Simulation summary

[DFT (r2SCAN)] Zr2AuBe2 in P4/mbm, No. 127, (301)-oriented surface: electron work function = 3.88 eV
[DFT (r2SCAN)] MoPt2Si3 in Pmc2_1, No. 26, (120)-oriented surface: electron work function = 4.68 eV